DFT results

| Formula | Symmetry | System | Functional | Remark | Result |
|---|---|---|---|---|---|
| HfZrO₄ (HZO) | #7 | hydrogen–scandium defect pair (Hᵢ–Sc_Hf), polar orthorhombic phase, Hf and Zr in alternate (001) planes, charge 0, C1 symmetry, local vibrational mode: the highest of 3, mainly a stretch of O-H | r2SCAN | - | anharmonic fundamental wavenumber (along this mode alone) 3444 cm-1; anharmonic first-overtone wavenumber 6709 cm-1; anharmonic fundamental wavenumber (with D in place of H) 2539 cm-1; anharmonic H/D wavenumber ratio 1.356; anharmonic change of the wavenumber (from the harmonic one) -4.8 % |
| wurtzite GaN | P63mc | In on Ga's site, in its lowest form at each charge | HSE06 | not checked against measurements | change in formation energy at a hydrostatic volume change of -1.5% (charge 0) 138 meV; change in formation energy at a hydrostatic volume change of +1.5% (charge 0) -133 meV; change in formation energy at -2% biaxial strain in the (001) plane (charge 0) 287 meV; change in formation energy at +2% biaxial strain in the (001) plane (charge 0) -276 meV; change in formation energy at -1% strain under uniaxial stress along [100] (charge 0) 48 meV; change in formation energy at +1% strain under uniaxial stress along [100] (charge 0) -49 meV |
| wurtzite GaN with Sc on 41.7% of the cation sites | - | (0001) film at 0% biaxial strain, one quasi-random Ga28Sc20N48 cell | r2SCAN | the same calculation in r2SCAN+rVV10 missed its lab check | optical permittivity perpendicular to c 5.80; optical permittivity along c 5.99 |
| an interstitial H2 molecule in amorphous In-Ga-Zn oxide (In:Ga:Zn = 3:1:2) | - | mean over sites beside voids | DD-PBE0 + transition-state theory with r²SCAN prefactors | a learned potential made the glass; not checked against measurements | log10 of the lowest-barrier hop's rate per second (charge 0, H2 moves to another place, at 100 °C) -1.0; log10 of the lowest-barrier hop's rate per second (charge 0, H2 moves to another place, at 250 °C) 2.7; log10 of the lowest-barrier hop's rate per second (charge 0, H2 moves to another place, at 400 °C) 4.8 |
| amorphous HfO₂ bearing 6.7 OH groups per square nanometer | - | N atom (bonded to 2 N, and to Hf of the surface) of intact adsorbed benzotriazole, coverage 0.84 per nm² | PBEsol ΔSCF on r²SCAN+rVV10 geometries | its lab check passed, but had no case like this; one small patch, and a learned potential made the glass; less sure, as electrons probably drifted into a level that the hole pulls down | core-level N 1s binding energy (from the vacuum level of the adsorbate-free surface, calibrated to one measured line) 405.58 eV |
| polar orthorhombic (space group No. 29) HfO₂ co-substituted with La (3.12% of cation sites) and Sc (3.12% of cation sites) plus compensating O-site vacancies (1.56% of O sites) | - | stress-free, one quasi-random Hf30LaScO63 cell, uniform polarization reversal with the polar and spacer layers swapping roles | HSE06 on r²SCAN+rVV10 geometries | not checked against measurements; may be too low, as this method's own top may lie elsewhere; another path to the same state is lower | switching barrier 49.5 meV per formula unit |
| a-InGaZnO₄ obtained at a quenching rate of 3 K ps⁻¹ | - | O atom (bonded to 1 In, 1 Ga and 2 Zn; 2.74 Å from the defect) at interstitial H (charge -1; as H on metal; nearest metals Ga at 1.6 Å, In at 2.1 Å, Zn at 2.6 Å, Zn at 3.2 Å and Zn at 3.3 Å) | r2SCAN | such values missed their lab check; a learned potential made the glass; usually not the lowest form at this charge; includes a lasting rearrangement of the glass | quadrupole coupling C_Q of ¹⁷O -2.02 MHz; field-gradient asymmetry η 0.48 |
| dissociative electron capture by gaseous GaHI₂ to give GaHI + I⁻ | - | - | r²SCAN-D4//ωB97X-D3(BJ) | not checked against measurements | thermochemical threshold energy at 0 K -0.01 eV |
| Pb₂ZrTiO₆ (PZT 50/50) | #160 | titanium-site tantalum (TaTi), with the pure elements as reservoirs | HSE06 | a hybrid suits this metal reservoir poorly; not checked against measurements | formation energy with Fermi level in mid gap -0.31 eV; most stable charge with Fermi level in mid gap 1 e; formation energy with Fermi level at valence band top (charge +1) -2.27 eV |
| scission of SiClF₃* into SiClF₂* and F* on the (011) face of PtSi terminated by Si (axes b < a < c) | - | - | RPBE//rev-vdW-DF2 | not checked against measurements | reaction energy (each species adsorbed separately) -1.09 eV |
| gaseous YCl3(NHMe2) | - | name: trichloro(dimethylamine)yttrium | ωB97M-V without VV10//ωB97X-D3(BJ) | - | dipole moment 5.52 D |
| Pca2₁ ZrO₂ with 9.38% Pb on cation sites, compensated by vacancies on 4.69% of O sites | - | stress-free, one quasi-random Zr29Pb3O61 cell, single domain, axis 1 the long one and 3 along the polarization as counted from fluorite | LDA | not checked against measurements | elastic constant C11 324 GPa; elastic constant C22 283 GPa; elastic constant C33 299 GPa; elastic constant C23 91 GPa; elastic constant C13 102 GPa; elastic constant C12 123 GPa |